Simulation summary

r²SCAN+rVV10 run on K4Ce3ThSe8 (R-3m, no. 166) finished: heat of formation = -1.96 eV/atom